First-principles data

Q: What does DFT (r2SCAN) give for KDyP<sub>4</sub>O<sub>12</sub> (space group C2/c, no. 15)?
A: The electrons per atom (filled shells, K 3p) is 6.0, the band centre from the valence band top (filled shells, K 3p) is -11.10 eV, the electrons per atom (filled shells, Dy 5d) is 1.1, the band centre from the valence band top (filled shells, Dy 5d) is -3.70 eV, the electrons per atom (filled shells, P 3p) is 1.1 and the band centre from the valence band top (filled shells, P 3p) is -5.77 eV.

Q: What does r2SCAN+rVV10 give for the thallium lead ruthenium chloride TlPbRuCl<sub>6</sub> (space group P-31c, no. 163)?
A: The formation energy is -1.06 eV per atom.

Q: What does r2SCAN+rVV10 shifted to the HSE06 gap give for KCaHoBr6 (space group P-31c) (remark: 4f levels left out)?
A: The onset of direct absorption at 1 per μm is 5.88 eV, the calculated onset above band gap is 0.08 eV, the onset of direct absorption at 10 per μm is 5.98 eV, the direct absorption at 589 nm is 0.00 per μm and the efficiency of an ideal solar cell 0.5 μm thick by direct absorption is 0.0 %.

Task: estimate the DFT (r2SCAN) result for RhPt<sub>2</sub> intermetallic (space group Cmcm, no. 63).
Answer: magnetic moment 0.56 μB per atom

Q: What does DFT (r2SCAN) give for ZrPS (space group P4/nmm, no. 129)?
A: The field gradient Vzz (S) is -2.05 ×10²¹ V/m², the field gradient's asymmetry (S) is 0.00, the quadrupole coupling size (S) is 3.44 MHz and the highest NQR line (S) is 1.72 MHz.

Task: estimate the DFT (r2SCAN) result for the scandium palladium germanide Sc<sub>3</sub>Pd<sub>4</sub>Ge<sub>4</sub> (space group Immm, no. 71).
Answer: permittivity at 633 nm (ε1) 6.3 and permittivity at 633 nm (ε2) 21

Q: What does DFT (r2SCAN) give for the lanthanum tantalum nitride LaTaN<sub>3</sub> (space group P1, no. 1)?
A: The electron density of states mass is 1.5 m_e, the effective density of conduction states at 300 K is 4.8e+19 per cm³, the distance to the next conduction band is 0.58 eV, the hole mass is 1.5 m_e, the hole density of states mass is 2.6 m_e and the effective density of valence states at 300 K is 1e+20 per cm³.

Task: estimate the DFT (r2SCAN) result for SrCaPtGa (space group Amm2).
Answer: interband ε2 (0.5 eV) 43, interband ε2 (0.75 eV) 38, interband ε2 (1 eV) 22, interband ε2 (1.25 eV) 14, interband ε2 (1.5 eV) 13 and interband ε2 (2 eV) 9.6

Q: What does DFT (r2SCAN) give for the strontium magnesium molybdenum nitride SrMg<sub>2</sub>MoN<sub>4</sub> (space group Pmn2<sub>1</sub>, no. 31)?
A: The hydrostatic bulk modulus is 98.5 GPa.

Q: What does hybrid DFT (HSE06) give for LiTlPtF6 (space group P-31c)?
A: The calculated band gap is 4.15 eV.

Q: What does DFT (r2SCAN) give for the strontium rhodium copper antimonide SrRhCuSb<sub>2</sub> (space group P4/nmm, no. 129)?
A: The mean Bader charge (Sr) is 1.42 e, the mean Bader charge (Rh) is -0.88 e, the mean Bader charge (Cu) is -0.09 e and the mean Bader charge (Sb) is -0.23 e.

Q: What does DFT (r2SCAN) give for Ti<sub>4</sub>SnC<sub>2</sub>P (space group P-6m2, no. 187)?
A: The mean Bader basin volume (Ti) is 9.3 Å³, the mean Bader basin volume (Sn) is 26.2 Å³, the mean Bader basin volume (C) is 13.8 Å³ and the mean Bader basin volume (P) is 19.3 Å³.

Task: estimate the DFT (r2SCAN) result for Sr<sub>4</sub>Cu<sub>3</sub>Ag intermetallic (space group Pmm2, no. 25).
Answer: calculated band gap 0.00 eV

Task: estimate the r2SCAN with spin–orbit coupling result for monazite-type CaSO<sub>4</sub>.
Answer: r2SCAN gap with the coupling 7.04 eV

Q: What does r2SCAN+rVV10 give for AgCuPSe<sub>4</sub> (space group I-4, no. 82)?
A: The field gradient Vzz (P) is 0.04 ×10²¹ V/m², the field gradient Vzz (Se) is 38.7 ×10²¹ V/m² and the field gradient's asymmetry (Se) is 0.27.

Task: estimate the DFT (r2SCAN) result for NaCu3F7 (space group C2/c).
Answer: elastic constant (C44) 21.9 GPa, elastic constant (C55) 40.3 GPa, elastic constant (C66) 30.5 GPa, elastic constant (C15) -31.0 GPa, elastic constant (C25) 1.0 GPa and elastic constant (C35) -22.0 GPa

Task: estimate the r2SCAN+rVV10 result for the rubidium beryllium phosphide RbBeP (space group Pnma, no. 62).
Answer: elastic constant (C44) 18.0 GPa, elastic constant (C55) 18.0 GPa and elastic constant (C66) 8.0 GPa

Q: What does DFT (r2SCAN) give for the sodium mercury cadmium fluoride NaHgCdF<sub>6</sub> (space group Pc, no. 7)?
A: The volume is 13.5 Å³ per atom.

Q: What does DFT (r2SCAN) give for Rh<sub>4</sub>Ir<sub>3</sub>Zn intermetallic (space group C2/m, no. 12)?
A: The interband ε2 (3 eV) is 18 and the interband ε2 (5 eV) is 5.7.

Q: What does r2SCAN+rVV10 give for C<sub>14</sub>H<sub>18</sub>Cl<sub>2</sub>N<sub>2</sub>Pd (space group P-1, no. 2)?
A: The distance to the next valence band is 0.10 eV.

Q: What does DFT (r2SCAN) give for Sc<sub>4</sub>Zn intermetallic (space group I4/mmm, no. 139)?
A: The unscreened plasma energy of free electrons is 3.10 eV, the least unscreened plasma energy over polarisations is 2.54 eV, the lowest plasmon is 13.10 eV, the plasmonic quality −ε1/ε2 at 633 nm is 0.01, the sunlight absorbed by an opaque piece is 46 % and the daylight through a 10 nm film is 34 %.

Task: estimate the DFT (r2SCAN) result for the ruthenium oxide RuO<sub>2</sub> (space group Pbcn, no. 60).
Answer: nearest neighbours (Ru–O) 1.96 Å

Task: estimate the DFT (r2SCAN) result for the zirconium aluminum antimonide Zr<sub>5</sub>AlSb<sub>3</sub> (space group P6<sub>3</sub>/mcm, no. 193).
Answer: formation energy -0.80 eV per atom

Task: estimate the r2SCAN+rVV10 result for Tl<sub>2</sub>OsBr<sub>4</sub>Cl<sub>2</sub> (space group C2/m, no. 12).
Answer: electron effective mass 5.30 electron masses

Task: estimate the r2SCAN+U+rVV10 shifted to the HSE06 gap result for the francium nickel iodide Fr<sub>2</sub>NiI<sub>5</sub> (space group I4mm, no. 107).
Answer: calculated onset above band gap 0.12 eV, onset of direct absorption at 10 per μm 0.73 eV, direct absorption at 589 nm 8.7 per μm and efficiency of an ideal solar cell 0.5 μm thick by direct absorption 10.6 %

Q: What does r2SCAN+rVV10 give for C<sub>12</sub>H<sub>16</sub>Br<sub>2</sub>CuN<sub>4</sub>O<sub>4</sub> (space group P2<sub>1</sub>/c, no. 14)?
A: The magnetisation is 0.029 T.

Q: What does DFT (r2SCAN) give for the yttrium tantalum cobalt antimonide YTaCo<sub>2</sub>Sb<sub>2</sub> (space group Pmn2<sub>1</sub>, no. 31)?
A: The mean Bader charge (Y) is 1.57 e, the mean Bader charge (Ta) is 1.25 e, the mean Bader charge (Co) is -0.84 e and the mean Bader charge (Sb) is -0.57 e.

Q: What does r2SCAN+U give for the strontium chromium molybdenum oxide Sr<sub>4</sub>CrMoO<sub>8</sub> (space group C2/m, no. 12)?
A: The mean Bader basin volume (Sr) is 16.3 Å³, the mean Bader basin volume (Cr) is 7.4 Å³, the mean Bader basin volume (Mo) is 9.0 Å³ and the mean Bader basin volume (O) is 13.7 Å³.

Task: estimate the DFT (r2SCAN) result for AgGa<sub>2</sub> intermetallic (space group I4/mcm, no. 140).
Answer: electrons per atom (filled shells, Ag 4d) 9.7, band centre from the Fermi level (filled shells, Ag 4d) -5.74 eV, electrons per atom (filled shells, Ga 4s) 1.3, band centre from the Fermi level (filled shells, Ga 4s) -5.70 eV, electrons per atom (filled shells, Ga 4p) 2.0 and band centre from the Fermi level (filled shells, Ga 4p) -3.72 eV

Q: What does DFT (r2SCAN) give for IrPd<sub>4</sub>In<sub>5</sub> intermetallic (space group P4/mmm, no. 123)?
A: The unscreened plasma energy of free electrons is 6.40 eV, the lowest plasmon is 11.82 eV, the plasmonic quality −ε1/ε2 at 633 nm is 0.37, the sunlight absorbed by an opaque piece is 35 %, the daylight through a 10 nm film is 43 % and the width of hyperbolic range is 0.00 eV.

Task: estimate the hybrid DFT (HSE06) result for AsN<sub>4</sub>S<sub>4</sub>F<sub>5</sub> (space group P2<sub>1</sub>/m, no. 11).
Answer: calculated least direct gap 2.64 eV and calculated band gap with spin-orbit coupling 2.19 eV

Task: estimate the r2SCAN+rVV10 result for Mn2TaSe6 (space group C2/m).
Answer: resistivity times mean free path along worst axis 62.0 ×10⁻¹⁶ Ω m² and spin polarisation of current 57 %